DFT results

1. potassium tantalate/BaTi₀.₂₅Sn₀.₇₅O₃ heterojunction, coherently strained to (001)-oriented KNbO₃: a dielectric-dependent hybrid+SOC hole barrier from the first layer into the second 0.354 eV, computed first layer's gap 3.76 eV, computed second layer's gap 4.71 eV
2. Cd0.0625Mg0.9375Se0.6875Te0.3125/AlSb on InAs(110): HSE06+SOC hole barrier from the first layer into the second -1.70 eV, computed first layer's gap 2.75 eV, computed second layer's gap 1.36 eV
3. Ge₀.₉₀₆₂₅Si₀.₀₉₃₇₅/ZnS₀.₅Se₀.₃₁₂₅Te₀.₁₈₇₅ heterojunction, coherently strained to (110)-oriented GaAs: HSE06+SOC hole barrier from the first layer into the second 1.37 eV, computed first layer's gap 0.745 eV, computed second layer's gap 2.19 eV
4. zinc oxide/Zn₀.₇₅Mg₀.₂₅O heterojunction, coherently strained to (101̄0)-oriented ZnO: HSE06+SOC (remark: this method failed a lab check: barrier for holes) hole barrier from the first layer into the second 0.236 eV
5. β-In0.25Ga1.75O3/β-Al0.75Ga1.25O3 on β-Ga2O3(001): a dielectric-dependent hybrid+SOC (remark: this method failed a lab check: barrier for holes) hole barrier from the first layer into the second 0.0362 eV
6. AlSb₀.₄₃₇₅As₀.₅₆₂₅/Zn₀.₁₂₅Mg₀.₈₇₅S₀.₆₂₅Te₀.₃₇₅ heterojunction, coherently strained to (110)-oriented InP: HSE06+SOC hole barrier from the first layer into the second 1.09 eV, computed first layer's gap 1.56 eV, computed second layer's gap 2.61 eV
7. In0.125Al0.875N/GaN on AlN(0001): HSE06+SOC (remark: this method failed a lab check: barrier for holes) hole barrier from the first layer into the second -0.557 eV
8. Ag₀.₅Na₀.₅TaO₃/potassium tantalate heterojunction, coherently strained to (001)-oriented K₀.₅Ag₀.₅TaO₃: a dielectric-dependent hybrid+SOC hole barrier from the first layer into the second 0.508 eV, computed first layer's gap 3.62 eV, computed second layer's gap 3.81 eV
9. β-Ga₀.₅Al₁.₅O₃/β-Al₁.₅In₀.₂₅Ga₀.₂₅O₃ heterojunction, coherently strained to (2̄01)-oriented β-AlGaO₃: a dielectric-dependent hybrid+SOC (remark: this method failed a lab check: barrier for holes) hole barrier from the first layer into the second -0.289 eV
10. lead titanate/Sr₀.₅Ba₀.₅TiO₃ heterojunction, coherently strained to (001)-oriented NdScO₃: a dielectric-dependent hybrid+SOC hole barrier from the first layer into the second 0.799 eV, computed first layer's gap 2.33 eV, computed second layer's gap 3.18 eV
11. β-Ga₁.₇₅In₀.₂₅O₃/β-Al₀.₂₅In₀.₂₅Ga₁.₅O₃ heterojunction, coherently strained to (010)-oriented β-Al₀.₂₅In₀.₂₅Ga₁.₅O₃: a dielectric-dependent hybrid+SOC (remark: this method failed a lab check: barrier for holes) hole barrier from the first layer into the second -0.0481 eV
12. calcium hafnate/sodium tantalate heterojunction, coherently strained to (001)-oriented KTaO₃: a dielectric-dependent hybrid+SOC hole barrier from the first layer into the second -0.242 eV, computed first layer's gap 6.70 eV, computed second layer's gap 4.06 eV
13. aluminum nitride/Ga₀.₅Al₀.₅N heterojunction, coherently strained to (0001)-oriented Al₀.₃₅Ga₀.₆₅N: HSE06+SOC (remark: this method failed a lab check: barrier for holes) hole barrier from the first layer into the second -0.209 eV
14. lanthanum gallate/Y₀.₅La₀.₅ScO₃ heterojunction, coherently strained to (001)-oriented SrTiO₃: a dielectric-dependent hybrid+SOC hole barrier from the first layer into the second -0.0928 eV, computed first layer's gap 5.78 eV, computed second layer's gap 6.37 eV
15. SrSnO3/SrTiO3 on SrSn0.5Ti0.5O3(001): a dielectric-dependent hybrid+SOC hole barrier from the first layer into the second -1.02 eV, computed first layer's gap 4.59 eV, computed second layer's gap 3.39 eV
16. In0.6875Al0.3125As/CdS0.375Se0.625 on InP(110): HSE06+SOC hole barrier from the first layer into the second 0.863 eV, computed first layer's gap 1.02 eV, computed second layer's gap 1.56 eV
17. sodium tantalate/silver antimonate heterojunction, coherently strained to (001)-oriented SrTiO₃: a dielectric-dependent hybrid+SOC hole barrier from the first layer into the second -0.993 eV, computed first layer's gap 4.45 eV, computed second layer's gap 0.999 eV
18. In0.375Ga0.625P/ZnSe0.8125Te0.1875 on GaAs(110): HSE06+SOC hole barrier from the first layer into the second 0.116 eV, computed first layer's gap 1.93 eV, computed second layer's gap 2.02 eV
19. K0.5Ag0.5Ta0.5Nb0.5O3/Ba0.5Pb0.5TiO3 on SrTiO3(001): a dielectric-dependent hybrid+SOC hole barrier from the first layer into the second -0.672 eV, computed first layer's gap 3.00 eV, computed second layer's gap 2.46 eV
20. KTaO3/KTa0.75Nb0.25O3 on SrTiO3(001): a dielectric-dependent hybrid+SOC hole barrier from the first layer into the second -0.0559 eV, computed first layer's gap 3.85 eV, computed second layer's gap 3.55 eV
21. β-Ga1.5In0.5O3/β-Ga1.75In0.25O3 heterojunction, coherently strained to (001)-oriented β-Ga1.5In0.5O3: a dielectric-dependent hybrid+SOC (remark: this method failed a lab check: barrier for holes) hole barrier from the first layer into the second 0.0283 eV
22. β-AlGaO3/β-Al0.25In0.25Ga1.5O3 on β-Ga2O3(010): a dielectric-dependent hybrid+SOC (remark: this method failed a lab check: barrier for holes) hole barrier from the first layer into the second 0.00311 eV
23. K0.5Ag0.5NbO3/BaTiO3 on SrTiO3(001): a dielectric-dependent hybrid+SOC hole barrier from the first layer into the second 0.112 eV, computed first layer's gap 2.59 eV, computed second layer's gap 3.20 eV
24. In0.4375Al0.25Ga0.3125P/In0.25Ga0.75As0.0625P0.9375 on AlAs(001): HSE06+SOC hole barrier from the first layer into the second -0.250 eV, computed second layer's gap 1.89 eV